First-principles data

With harmonic transition-state theory on RPBE//rev-vdW-DF2, we obtain for the decomposition of adsorbed Rh(acac)3 to adsorbed Rh(acac)2 and adsorbed acetylacetonate on the rhodium (111) surface precovered with 10.2 silicon atoms per square nanometer (1.57 nm² cell, acac: acetylacetonate) (remark: the saddle is mainly another motion than the bond's breaking; may be too fast, as any rise to the separated fragments isn't counted; the reactant is unbound in this method, so this means little) a log10 of the rate constant of the forward reaction in s⁻¹ at 200 °C of 11.0, a log10 of the rate constant of the forward reaction in s⁻¹ at 300 °C of 11.4 and a log10 of the rate constant of the forward reaction in s⁻¹ at 400 °C of 11.7.
With harmonic transition-state theory on RPBE//rev-vdW-DF2, we obtain for surface decomposition of Ta(CH3)2* to Ta(CH2)(CH3)* + H* on the Si termination of TaSi2(10-12) (remark: the barrier may be too low, as DFT didn't follow the whole path) a log10 of the rate constant of the forward reaction in s⁻¹ at 200 °C of 5.7, a log10 of the rate constant of the forward reaction in s⁻¹ at 300 °C of 7.0, a log10 of the rate constant of the forward reaction in s⁻¹ at 400 °C of 8.0 and a log10 of the reverse reaction rate per site in s⁻¹ at unit coverages and 300 °C of 4.0.
Calculations on the reaction CH2CHCCH* → CH2CHCC* + H* on Al/Co-terminated CoAl(110) with harmonic transition-state theory on rev-vdW-DF2 (remark: this method missed its lab check on barriers) yield a log10 of the rate constant of the forward reaction in s⁻¹ at 200 °C of 5.4, a log10 of the rate constant of the forward reaction in s⁻¹ at 300 °C of 6.9, a log10 of the rate constant of the forward reaction in s⁻¹ at 400 °C of 8.0, a log10 of the reverse reaction rate per site in s⁻¹ at unit coverages and 300 °C of 5.2 and a log10 of the reactive sticking coefficient at 300 °C of 0.0.
Calculations on the elementary step Al(CH3)2* + * → Al(CH3)* + CH3* on Al-terminated RuAl(100) with harmonic transition-state theory on optB88-vdW//rev-vdW-DF2 (remark: the same calculation in rev-vdW-DF2 missed its lab check on barriers) yield a log10 of the rate constant of the forward reaction in s⁻¹ at 200 °C of 6.9, a log10 of the rate constant of the forward reaction in s⁻¹ at 300 °C of 7.9, a log10 of the rate constant of the forward reaction in s⁻¹ at 400 °C of 8.6 and a log10 of the reverse reaction rate per site in s⁻¹ at unit coverages and 300 °C of 10.2.
Calculations on IrH* + H* → Ir* + H2* on Ir(111) with harmonic transition-state theory on r2SCAN+rVV10//rev-vdW-DF2 (remark: the same calculation in rev-vdW-DF2 missed its lab check on barriers; probably too high; no saddle, and the path may rise further) yield a 200 °C forward rate constant per site at unit coverages, log10(k/s⁻¹) of 2.4, a 300 °C forward rate constant per site at unit coverages, log10(k/s⁻¹) of 4.8, a 400 °C forward rate constant per site at unit coverages, log10(k/s⁻¹) of 6.4 and a log10 of the reverse reaction rate per site in s⁻¹ at unit coverages and 300 °C of 12.5.
Calculations on loss of one Cl atom from adsorbed MoCl4 to the surface, forming MoCl3* and Cl*, on Si-terminated MoSi2(112) in the tetragonal phase with harmonic transition-state theory on r2SCAN+rVV10//rev-vdW-DF2 (remark: the same calculation in rev-vdW-DF2 missed its lab check on barriers; the barrier may be too low, as DFT didn't follow the whole path; it probably has a faster way to split) yield a log10 of the rate constant of the forward reaction in s⁻¹ at 200 °C of 12.5, a log10 of the rate constant of the forward reaction in s⁻¹ at 300 °C of 12.5, a log10 of the rate constant of the forward reaction in s⁻¹ at 400 °C of 12.6, a log10 of the reverse reaction rate per site in s⁻¹ at unit coverages and 300 °C of -6.4 and a log10 of the reactive sticking coefficient at 300 °C of 0.0.
With harmonic transition-state theory on r2SCAN+rVV10//rev-vdW-DF2, we obtain for the reaction RuCp2* + H* → Ru(Cp)* + CpH* on Ru(0001) (remark: the same calculation in rev-vdW-DF2 missed its lab check on barriers; the path may rise further; only an estimate, as no saddle converged) a 200 °C forward rate constant per site at unit coverages, log10(k/s⁻¹) of 0.8, a 300 °C forward rate constant per site at unit coverages, log10(k/s⁻¹) of 2.8, a 400 °C forward rate constant per site at unit coverages, log10(k/s⁻¹) of 4.2 and a log10 of the reverse reaction rate per site in s⁻¹ at unit coverages and 300 °C of -11.3.
With harmonic transition-state theory on rev-vdW-DF2, we obtain for the reaction CNH* → NH* + C* on Mo(321) (remark: this method missed its lab check on barriers) a log10 of the rate constant of the forward reaction in s⁻¹ at 200 °C of 5.2, a log10 of the rate constant of the forward reaction in s⁻¹ at 300 °C of 6.6, a log10 of the rate constant of the forward reaction in s⁻¹ at 400 °C of 7.6 and a log10 of the reverse reaction rate per site in s⁻¹ at unit coverages and 300 °C of -0.4.
Calculations on surface decomposition of CH3O* to CH3* + O* on the Si termination of CoSi2(111) with harmonic transition-state theory on rev-vdW-DF2 (remark: this method missed its lab check on barriers) yield a log10 of the rate constant of the forward reaction in s⁻¹ at 200 °C of -6.3, a log10 of the rate constant of the forward reaction in s⁻¹ at 300 °C of -3.0, a log10 of the rate constant of the forward reaction in s⁻¹ at 400 °C of -0.6 and a log10 of the reverse reaction rate per site in s⁻¹ at unit coverages and 300 °C of -5.6.
Calculations on surface decomposition of C2H4* to CH2CH* + H* on the Si termination of Mo3Si(110) with harmonic transition-state theory on r2SCAN+rVV10//rev-vdW-DF2 (remark: the same calculation in rev-vdW-DF2 missed its lab check on barriers) yield a log10 of the rate constant of the forward reaction in s⁻¹ at 200 °C of 6.1, a log10 of the rate constant of the forward reaction in s⁻¹ at 300 °C of 7.2, a log10 of the rate constant of the forward reaction in s⁻¹ at 400 °C of 8.0, a log10 of the reverse reaction rate per site in s⁻¹ at unit coverages and 300 °C of 8.1 and a log10 of the reactive sticking coefficient at 300 °C of -2.1.
With harmonic transition-state theory on RPBE//rev-vdW-DF2, we obtain for the reaction Al(CH2CHCH2)I2* → Al(CH2CHCH2)I* + I* on Al/Ni-terminated NiAl(110) (remark: a bond is so stretched that an adsorbate may be little more than its pieces) a log10 of the rate constant of the forward reaction in s⁻¹ at 200 °C of 10.7, a log10 of the rate constant of the forward reaction in s⁻¹ at 300 °C of 10.9 and a log10 of the rate constant of the forward reaction in s⁻¹ at 400 °C of 11.1.
With harmonic transition-state theory on RPBE//rev-vdW-DF2, we obtain for the surface reaction CH3CHC* → CH2CHC* + H* on the Si-terminated IrSi(011) surface (axes b < a < c) a log10 of the rate constant of the forward reaction in s⁻¹ at 200 °C of 2.9, a log10 of the rate constant of the forward reaction in s⁻¹ at 300 °C of 4.6, a log10 of the rate constant of the forward reaction in s⁻¹ at 400 °C of 5.8 and a log10 of the reverse reaction rate per site in s⁻¹ at unit coverages and 300 °C of 5.0.
Calculations on surface decomposition of AlH(CH3)2* to Al(CH3)2* + H* on the Al termination of θ-CuAl2(001) with harmonic transition-state theory on RPBE//rev-vdW-DF2 yield a log10 of the rate constant of the forward reaction in s⁻¹ at 200 °C of 7.1, a log10 of the rate constant of the forward reaction in s⁻¹ at 300 °C of 8.1, a log10 of the rate constant of the forward reaction in s⁻¹ at 400 °C of 8.8, a log10 of the reverse reaction rate per site in s⁻¹ at unit coverages and 300 °C of 13.1 and a log10 of the reactive sticking coefficient at 300 °C of -1.1.
With harmonic transition-state theory on RPBE//rev-vdW-DF2, we obtain for the reaction cyclo[C(CHCH3)CHCHCHCH]* + O* → cyclo[C(CHCH2)CHCHCHCH]* + OH* on Co(0001) a 200 °C forward rate constant per site at unit coverages, log10(k/s⁻¹) of 0.9, a 300 °C forward rate constant per site at unit coverages, log10(k/s⁻¹) of 2.9, a 400 °C forward rate constant per site at unit coverages, log10(k/s⁻¹) of 4.4 and a log10 of the reverse reaction rate per site in s⁻¹ at unit coverages and 300 °C of 4.7.
With harmonic transition-state theory on r2SCAN+rVV10//rev-vdW-DF2, we obtain for the elementary step CNC(CH3)(O)NC* + * → CH3C(O)NC* + CN* on Ni(111) (remark: the same calculation in rev-vdW-DF2 missed its lab check on barriers) a log10 of the rate constant of the forward reaction in s⁻¹ at 200 °C of 12.9, a log10 of the rate constant of the forward reaction in s⁻¹ at 300 °C of 13.0, a log10 of the rate constant of the forward reaction in s⁻¹ at 400 °C of 13.0 and a log10 of the reverse reaction rate per site in s⁻¹ at unit coverages and 300 °C of 3.8.
With harmonic transition-state theory on optB88-vdW//rev-vdW-DF2, we obtain for the surface reaction CH3N(CH)CHCHN(CH2)CH2* → CH3N(C)CHCHN(CH2)CH2* + H* on the Ni-terminated δ-Ni2Si(100) surface (axes b < a < c) (remark: the same calculation in rev-vdW-DF2 missed its lab check on barriers) a log10 of the rate constant of the forward reaction in s⁻¹ at 200 °C of 4.3, a log10 of the rate constant of the forward reaction in s⁻¹ at 300 °C of 5.8, a log10 of the rate constant of the forward reaction in s⁻¹ at 400 °C of 7.0 and a log10 of the reverse reaction rate per site in s⁻¹ at unit coverages and 300 °C of 8.6.